{"compound": "Sc3BSn", "space_group": "No. 221", "system": "uniaxial strain ε = +2% along [111]", "method": "DFT-LDA", "energy relative to the unstrained structure [meV/atom]": 3.654, "σ_uniaxial (tensile > 0) [GPa]": 3.110}
{"compound": "Cu2InAlO4", "space_group": "P-3m1", "system": "+1.5% biaxial strain in the (10-10) plane", "method": "SevenNet-l3i5 (machine-learned potential)", "volume per atom [Å³ per atom]": 12.3}
{"compound": "Ga2PAs", "space_group": "No. 156", "method": "r2SCAN+D3(BJ)", "calculated band gap [eV]": 1.27, "experimental value": "GaP0.5As0.5 (alloy, F-43m): band gap 2.05 eV"}
{"compound": "SnSb2S2Te2", "system": "freestanding sheet, biaxial in-plane strain ε = -1%", "method": "HSE06@PBE", "remark": "doubtful", "CBM depth below vacuum [eV]": 3.97}
{"compound": "Ba2LaNbO6", "space_group": "C2/m", "system": "-3.6% biaxial strain in the (001) plane", "method": "GGA-PBEsol", "longest center-to-vertex distance in the Ba coordination polyhedron [Å]": 2.728, "perpendicular strain ε⊥ along the (001) normal [%]": 3.872}
{"compound": "BiIn2GaS6", "space_group": "No. 146", "method": "GGA-PBE", "volume per atom [Å³ per atom]": 23.1}
{"compound": "cubic AlP", "method": "TASK", "calculated direct band gap [eV]": 4.786, "experimental value": "smallest direct gap 3.6 eV (cubic, 4.2 K, at Γ point)"}
{"compound": "In2AlN3", "space_group": "No. 156", "method": "GGA-PBEsol", "volume per atom [Å³ per atom]": 13.8}